{"compound": "Al4Cu3", "space_group": "C2/m", "system": "Ga atom occupying an Al lattice site (next to 5 Al and 7 Cu), site fraction 1/20", "method": "r2SCAN", "electronic DOS in a window of about ±0.4 eV centered on the Fermi energy [states/eV per atom]": 0.322}
{"compound": "HfTeS2", "system": "free-standing 2D crystal", "method": "RPBE", "electronic DOS in a window of about ±0.4 eV centered on the Fermi energy [states/eV per atom]": 0.094}
{"compound": "FeCr2O4", "space_group": "Fd-3m", "system": "neutral Fe-on-Cr antisite, 28-atom cell", "method": "PBE", "remark": "doubtful", "electronic DOS in a window of about ±0.4 eV centered on the Fermi energy [states/eV per atom]": 0.498, "spin polarization P close to the Fermi level [%]": 49.99}
{"compound": "Si4C3Ge", "space_group": "P-4m2", "system": "neutral Ge vacancy, supercell of 32 atoms", "method": "PW91", "electronic DOS in a window of about ±0.4 eV centered on the Fermi energy [states/eV per atom]": 0.146}
{"compound": "ordered PtGe0.5Si0.5", "space_group": "Pmc21", "method": "PBE", "electronic DOS in a window of about ±0.4 eV centered on the Fermi energy [states/eV per atom]": 0.267}
{"compound": "Au2Mg", "space_group": "I4/mmm", "method": "r2SCAN", "electronic DOS in a window of about ±0.4 eV centered on the Fermi energy [states/eV per atom]": 0.291}
{"compound": "Heusler SnAg2Li", "space_group": "Fm-3m", "method": "PBE", "electronic DOS in a window of about ±0.4 eV centered on the Fermi energy [states/eV per atom]": 0.239}
{"compound": "ordered Sn0.1Ge0.7Si0.2", "space_group": "R3m", "system": "Ga atom occupying a Si lattice site (next to 4 Ge), with 16.7% gallium", "method": "r2SCAN", "electronic DOS in a window of about ±0.4 eV centered on the Fermi energy [states/eV per atom]": 0.090}
{"compound": "Rh6PbGe", "space_group": "P-6m2", "system": "neutral Rh vacancy (site 1 of 2), 24-atom cell", "method": "PBE", "electronic DOS in a window of about ±0.4 eV centered on the Fermi energy [states/eV per atom]": 1.027}
{"compound": "TaZrC2", "space_group": "P4/mmm", "system": "neutral C vacancy (next to 2 Ta and 4 Zr), supercell of 32 atoms", "method": "PBE", "electronic DOS in a window of about ±0.4 eV centered on the Fermi energy [states/eV per atom]": 0.279}
{"compound": "3R-Nb2CS2", "system": "Ta atom occupying a Nb lattice site, with 7.14% tantalum", "method": "PBE+D3(BJ)", "electronic DOS in a window of about ±0.4 eV centered on the Fermi energy [states/eV per atom]": 0.284}
{"compound": "ζ′-SnAu5", "system": "neutral Au vacancy (next to 9 Au and 3 Sn), supercell of 24 atoms", "method": "PBE", "remark": "doubtful", "electronic DOS in a window of about ±0.4 eV centered on the Fermi energy [states/eV per atom]": 0.304}
{"compound": "TiMoN2", "space_group": "P-6m2", "system": "neutral Ti vacancy, 36-atom cell", "method": "r2SCAN+rVV10", "electronic DOS in a window of about ±0.4 eV centered on the Fermi energy [states/eV per atom]": 0.267}
{"compound": "Al4CuRu", "space_group": "P4/mmm", "system": "neutral interstitial Al, supercell of 24 atoms", "method": "PBEsol", "electronic DOS in a window of about ±0.4 eV centered on the Fermi energy [states/eV per atom]": 0.408}
{"compound": "W2VTiO10", "space_group": "Pmm2", "method": "r2SCAN", "remark": "doubtful", "electronic DOS in a window of about ±0.4 eV centered on the Fermi energy [states/eV per atom]": 0.155, "spin polarization P close to the Fermi level [%]": 64.99}
{"compound": "MoZrS4", "space_group": "P-6m2", "system": "neutral S vacancy (next to 3 Mo), supercell of 24 atoms", "method": "optB88-vdW", "remark": "doubtful", "electronic DOS in a window of about ±0.4 eV centered on the Fermi energy [states/eV per atom]": 0.334}
{"compound": "CuHg3S4", "space_group": "Pmm2", "system": "Ga substituting for Hg (site 2 of 2), 8.33% Ga", "method": "PBEsol", "remark": "doubtful: the average over energy may be far from the value at the Fermi level itself, and can even change the other way", "electronic DOS in a window of about ±0.4 eV centered on the Fermi energy [states/eV per atom]": 0.314}
{"compound": "PtZrSi2", "space_group": "Pmn21", "system": "neutral Pt vacancy, supercell of 32 atoms", "method": "PBEsol", "electronic DOS in a window of about ±0.4 eV centered on the Fermi energy [states/eV per atom]": 0.358}
{"compound": "TaNbWP3", "space_group": "P3m1", "system": "neutral Nb-on-Ta antisite, 24-atom cell", "method": "PBE", "electronic DOS in a window of about ±0.4 eV centered on the Fermi energy [states/eV per atom]": 0.346}
{"compound": "RuReB4", "space_group": "P-6m2", "system": "neutral Ru vacancy, supercell of 24 atoms", "method": "LDA", "electronic DOS in a window of about ±0.4 eV centered on the Fermi energy [states/eV per atom]": 0.267}
{"compound": "InBiH6", "space_group": "P4/mmm", "system": "neutral Bi vacancy, supercell of 32 atoms", "method": "PBEsol", "electronic DOS in a window of about ±0.4 eV centered on the Fermi energy [states/eV per atom]": 0.096}
{"compound": "Hf3TaNb2N6", "space_group": "P3m1", "system": "neutral Nb vacancy (site 2 of 2), 48-atom cell", "method": "LDA", "electronic DOS in a window of about ±0.4 eV centered on the Fermi energy [states/eV per atom]": 0.332}
{"compound": "Si2CGe", "space_group": "Pmm2", "system": "neutral interstitial Ge, supercell of 32 atoms", "method": "r2SCAN", "electronic DOS in a window of about ±0.4 eV centered on the Fermi energy [states/eV per atom]": 0.130}
{"compound": "LaB5C", "space_group": "P4mm", "method": "LAK", "electronic DOS in a window of about ±0.4 eV centered on the Fermi energy [states/eV per atom]": 0.229}
{"compound": "Al2CuAg", "space_group": "Pmmm", "system": "neutral Al vacancy, supercell of 32 atoms", "method": "PBEsol", "electronic DOS in a window of about ±0.4 eV centered on the Fermi energy [states/eV per atom]": 0.294}
{"compound": "ordered Zr0.5Ti0.5N", "space_group": "R-3m", "system": "neutral Ti vacancy, supercell of 28 atoms", "method": "BLYP", "electronic DOS in a window of about ±0.4 eV centered on the Fermi energy [states/eV per atom]": 0.298}
{"compound": "TaHfC2", "space_group": "R-3m", "method": "rev-vdW-DF2", "electronic DOS in a window of about ±0.4 eV centered on the Fermi energy [states/eV per atom]": 0.264}
{"compound": "HfCo2Si2", "space_group": "I4/mmm", "system": "Ge atom occupying a Si lattice site, site fraction 1/10", "method": "PW91", "electronic DOS in a window of about ±0.4 eV centered on the Fermi energy [states/eV per atom]": 0.555}
{"compound": "Si3Ge2Sn", "space_group": "P3m1", "method": "r2SCAN", "electronic DOS in a window of about ±0.4 eV centered on the Fermi energy [states/eV per atom]": 0.071}
{"compound": "marcasite-type nickel diarsenide", "method": "revPBE", "electronic DOS in a window of about ±0.4 eV centered on the Fermi energy [states/eV per atom]": 0.381}
{"compound": "MoCr2O9", "space_group": "Cmmm", "method": "TPSS", "remark": "doubtful", "electronic DOS in a window of about ±0.4 eV centered on the Fermi energy [states/eV per atom]": 0.343}
{"compound": "Ba2FeNbO6 (barium iron niobate)", "space_group": "P4/mmm", "system": "F atom occupying an O lattice site (next to 2 Fe), with 8.33% fluorine", "method": "LDA", "remark": "not the ground state", "electronic DOS in a window of about ±0.4 eV centered on the Fermi energy [states/eV per atom]": 0.262, "spin polarization P close to the Fermi level [%]": -40.26, "total spin magnetic moment of the cell [μB]": 7.794, "largest atomic spin magnetic moment [μB]": 3.065}